Calculated properties

Si(100)-(2×1), with one Cl on each dimer atom, after 6.8 exchanges per nm² of Cl for F, one impact of a neutral 25 eV Ar atom, incident along the normal, on a line that passes 1.31 Å from Si 2.5 Å below the top and 0.63 Å from Si 3.8 Å below the top, slab at 0 K, depths below the host's highest atom, negative above it | r2SCAN molecular dynamics (remark: one trajectory, not a mean) | projectile kinetic energy at 541.1 fs 0.09 eV
thermal ALD Co on Co(0001) substrates, precursor dicarbonyl(cyclopentadienyl)cobalt with O2 as first and NH3 as second coreactant, doses: 10 Pa for 2 s then 100 Pa for 10 s then 100 Pa for 10 s, with 5 s purges | a mean-field microkinetic model on rev-vdW-DF2 (worse than guessing on published processes) (remark: this model missed its lab check; may miss an oxide, with no Hubbard U; the model has no sink for the precursor's carbon, so any that stays limits growth; the precursor may go on decomposing, so the real window may end far lower; the film may be impure; near this end, the cycles swing, perhaps falsely, and their mean is taken) | T_min of the ALD window (scan range 50–400 °C) 200 °C
clean (110) facet of RuO2, ordered monolayer of the alcohol C4H10O (R-OH → RO* + H*, R = butyl, H* on a surface anion), 3.4 molecules/nm², 2 per cell | BEEF-vdW on rev-vdW-DF2 geometries (remark: not checked against measurements; r2SCAN+rVV10's magnetism here may be an artefact; without spin, though the layer may be magnetic) | average reaction energy per adsorbate (uncoated surface and gas as reference, negative = favourable) -1.45 eV
bare InN(0001)-2×2 surface with In adatoms, neutral Si atom on In's site, surface cell area 1.30 nm² | rev-vdW-DF2//r2SCAN+rVV10 (remark: r2SCAN+rVV10 missed its lab check; the polar slab has an unscreened field) | energy of the substituent replacing an adatom relative to layer 5 (negative if favourable) 2.89 eV | ΔE(5 → 1, adatom-bearing site) for segregation between atomic layers (negative if favourable) 0.38 eV | ΔE(5 → 1, threefold site) for segregation between atomic layers (negative if favourable) 0.49 eV | total-energy difference E3 − E5 for segregation from the fifth to the third atomic layer -0.28 eV
interface-adjacent O interstitial in the Al2O3/GaN(0001) heterostructure, 2.2 Å into the GaN from interface 1, the Ga face, (0001), of GaN against Al2O3, bonded to 4 Ga at charge +2, bonded to 3 Ga at charge -2 | HSE (remark: one site in one model; one charge is only metastable; this method missed its lab check; includes rebonding) | defect transition level above the valence band of GaN for charge -1 → 0, without lattice relaxation after the transition 0.23 eV | structural relaxation energy after vertical charging, q = -1 to q = 0 3.16 eV | total mass-weighted displacement, 0/-1 6.4 amu^½ Å
unsupported w-ZnO(10-10) film (P6_3mc, 6 cation layers), 2×1 cell, bare, doped with 2 N for O and 1 O vacancy per 34 Å² cell, dopants in the outermost cation layer | r2SCAN+rVV10 (remark: this method missed its lab check; unsure, as the film's gap is nearly or fully closed in r2SCAN+rVV10 with the dopants in the middle) | segregation energy relative to dopants at the film center (negative when segregation is favored) -0.833 eV per N
wurtzite ZnO:Y with 4.17% cation-site substitution and 2.08% of cation sites vacant for charge compensation, σ = 0, single SQS configuration, Zn45Y2O48 | r2SCAN+rVV10 (remark: this method missed its lab check) | ε∞ (E ⊥ c) 4.29 | out-of-plane optical dielectric constant (parallel to c) 4.35
amorphous In-Zn oxide (In:Zn = 1:3), Zn atom (neighbours O at 1.96, 1.97 and 2.10 Å; nearest metal In at 2.96 Å; 5.23 Å from the defect) at an O vacancy holding one H (charge 0; as H on metal; the missing O was bonded to 2 In and 2 Zn; nearest metals In at 2.0 Å, Zn at 2.1 Å, Zn at 2.3 Å, In at 2.6 Å and Zn at 2.7 Å) | HSE06 on r2SCAN geometries (remark: not checked against measurements; a learned potential made the glass; it may ionize in a larger cell; the isotropic part lacks core polarization; this form is never the stable one in HSE06) | isotropic value of the ⁶⁷Zn hyperfine A tensor 228 MHz | ⁶⁷Zn hyperfine principal value (smallest in magnitude) 220 MHz | ⁶⁷Zn hyperfine principal value (intermediate in magnitude) 223 MHz | largest-magnitude principal value of the ⁶⁷Zn hyperfine tensor 243 MHz
dangling bond on an As atom bonded to two Ga atoms and one In atom close to the In0.5Ga0.5As(110)/Al2O3 interface, 1.0 Å into the In0.5Ga0.5As from interface 1, the upper (110) face of In0.5Ga0.5As against Al2O3, total charge 0, reaction: As• + NH3 → As-NH2 + H | HISS (remark: one path at one site in one model; the released atom ends up bonded, not free; an end point may not be fully relaxed; more than one step, with one saddle converged; not checked against measurements) | reverse energy barrier 1.02 eV
cyclo-CCH(O)CH2CH2CCHCHCH adsorbed on Rh(100) | rev-vdW-DF2 | shortest O–Rh bond length between adsorbate and surface 2.10 Å | shortest C–Rh bond length between adsorbate and surface 1.98 Å | oxygen–carbon bond length in the adsorbate 1.44 Å | longest C-C bond length in the adsorbate 1.55 Å
Al(CH3)Cl2/RuAl(110) with mixed Al/Ru termination | detailed balance with unit sticking on RPBE//rev-vdW-DF2 (remark: the same calculation in rev-vdW-DF2 missed its lab check on binding energies) | log10 k_des (s⁻¹) at 200 °C 6.6 | log10 k_des (s⁻¹) at 300 °C 8.4 | log10 k_des (s⁻¹) at 400 °C 9.6
shorted Hf0.5Zr0.5O2-based FeCAP (Pca21 phase, (111) orientation) with Pt(111) electrodes, 6 cation planes thick, ordered alloy, fcc Pt strained to fit the film, abrupt single-domain model, polarization counted from cubic fluorite, with 1/2 O added for each outermost cation at its top interface, polarized away from the top interface, at the interface that the polarization points toward | r2SCAN+rVV10 (remark: not checked against measurements; an electrode reconstructed) | Zr(film)–Pt(electrode) contacts per unit interface area 15.5 per nm² | minimum Zr(film)–Pt(electrode) interatomic distance d_min 2.87 Å | mean contact distance between the film's zirconium and the electrode's platinum atoms 3.35 Å
Al3Pt2 (P-3m1, #164), unsupported Ø 0.44 nm nanowire with [0001] axial orientation, made, Al3Pt2 per period, 5 atoms in total | RPBE on rescaled r2SCAN geometries | Fermi-level DOS per atom 0.191 states/(eV atom)
the reaction CH3CH2OH* → CH3CH2O* + H* on Mo(110) precovered with 1.1 PhMe per nm², 1.75 nm² cell | r2SCAN+rVV10//rev-vdW-DF2 (remark: not checked against measurements) | reaction energy with each species adsorbed separately -1.79 eV
wurtzite-type ZnO with cobalt substituted on 4.17% of the cation sites, unstressed, one Zn46Co2O48 SQS, uniform polarity inversion across the flat-layer hexagonal state | DFT-LDA (remark: not checked against measurements; a structure has almost no gap, so the k-mesh may be too coarse) | ferroelectric switching energy barrier 123.2 meV per formula unit | total energy change on polarization reversal with the dopant configuration frozen 0.0 meV per formula unit
w-AlN, point defect W_Al, μ_tot(q = +2) = 1 μB, μ_tot(q = +1) = 2 μB | DD-r2SCAN (remark: such values missed their lab check) | photon energy of vertical emission on electron capture at charge +2, if radiative 3.19 eV | vertical excitation energy from the defect level to the CBM, initial charge state +1 4.84 eV | Eem^vert (h⁺ capture, initial q = +1) 1.81 eV | E_opt (vertical), hole photoionization to the valence band from charge +2 3.46 eV
hydroxylated monoclinic HfO2(-111), with 2.3 terminal OH and 2.3 bridging OH per nm², reaction Co(CO)3(NO) → Co(CO)2(NO)* + CO (neutral ligand's displacement), 1.31 nm² cell | RPBE//r2SCAN+rVV10 (remark: not checked against measurements) | overall reaction energy, from separated reactants to separated products 1.36 eV | reaction energy to the adsorbed product state, referenced to the separated reactants, before desorption 1.66 eV | energy cost of desorbing the gaseous product from the surface -0.30 eV
amorphous indium-gallium oxide (1:5 In:Ga), Ga atom (neighbours O at 1.88, 1.92, 1.93 and 1.94 Å; H at 1.69 Å; nearest metal Ga at 2.80 Å; 1.69 Å from the defect) at an O vacancy holding one H (charge +1; as H on metal; the missing O was bonded to 4 Ga; nearest metals Ga at 1.9 Å, Ga at 2.1 Å, Ga at 2.5 Å, Ga at 2.7 Å and Ga at 3.0 Å) | r²SCAN (remark: such values missed their lab check; a learned potential made the glass; the structure isn't a minimum in HSE06; includes a lasting rearrangement of the glass) | ⁷¹Ga quadrupole coupling C_Q (eQV_zz/h) 19.9 MHz | asymmetry parameter η of the electric field gradient tensor 0.23
Al(CH2CHCH2)(CH3)2* → Al(CH2CHCH2)(CH3)* + CH3* on Al-terminated NiAl(100) | rev-vdW-DF2 | Al–C distance in the transition state, breaking bond 2.69 Å | abs(ν_imag) at the TS, rigid slab 73 cm-1 | net adsorbate charge at the transition state from Bader analysis -1.91 e | E_ZPE(TS) − E_ZPE(IS) -0.01 eV
In-Ga-Zn oxide (amorphous, 2:3:1 metal atomic ratio), In atom (bonded to 6 O; 3.12 Å from the defect) at an O vacancy with one H 6.0 Å away (charge -1; as H on metal; the missing O was bonded to 1 In and 2 Ga; the metals nearest to the vacant site are In at 2.0 Å, Zn at 2.3 Å, Ga at 2.5 Å, Ga at 3.0 Å and In at 3.1 Å) | HSE06 on r2SCAN geometries (remark: such values missed their lab check, which had only other elements; a learned potential made the glass; it may ionize in a larger cell; metals trap two of the electrons, and in HSE06 such forms are almost never as stable as charge +1) | ¹¹⁵In quadrupolar coupling constant C_Q 238 MHz
4H-SiC (P63mc), Mo on Si's site, 4H polytype, charge +1, spin 1/2, on the quasi-cubic site of Si, about Cs symmetry, nucleus: C with 3 Si at 1.89 to 1.91 Å and 1 Mo at 2.01 Å, 2.01 Å from the atom with the most spin | PBEsol on HSE06 geometries (remark: a mean over unlike nuclei or directions) | A_iso(¹³C) -11.9 MHz | anisotropic ¹³C HFC A_aniso (A∥ = A_iso + 2A_aniso) 1.89 MHz | Voronoi spin population of the atom 0.027 electrons
ZB Al0.67Sc0.33N containing 4.17% calcium and 4.17% hafnium (cation basis), σ = 0, single SQS configuration, Al28Sc16Hf2Ca2N48 | HSE06 on r2SCAN+rVV10 geometries (remark: this method missed its lab check) | theoretical bandgap energy (counting any defect levels) 3.50 eV
gaseous Pt(OH)(hfac), name: (hexafluoroacetylacetonato)(hydroxo)platinum | binary-encounter-Bethe (BEB) theory on Hartree-Fock orbitals with an ωB97M-V threshold (remark: not checked against measurements) | electron-impact total ionization cross section (TICS) at 70 eV 20.4 Å² | electron-impact total ionization cross section (TICS) at 100 eV 21.6 Å² | electron-impact total ionization cross section (TICS) at 200 eV 19.5 Å² | electron-impact total ionization cross section (TICS) at 500 eV 12.7 Å² | electron-impact total ionization cross section (TICS) at 1000 eV 8.01 Å²
amorphous In-Ga-Zn oxide (In:Ga:Zn = 1:2:1), O atom (neighbours Ga at 1.91 Å (which has 3 O), In at 2.09 Å (6 O), In at 2.10 Å (6 O); 3.18 Å from the defect) at an O vacancy (charge 0; the missing O was bonded to 1 In and 2 Ga; nearest metals Ga at 1.5 Å, Ga at 1.8 Å, In at 2.9 Å, In at 2.9 Å and Zn at 3.2 Å) | HSE06 on r2SCAN geometries (remark: such values missed their lab check; a learned potential made the glass) | electric quadrupole coupling constant C_Q of the O-17 nucleus 3.50 MHz | asymmetry parameter η of the electric field gradient tensor 0.11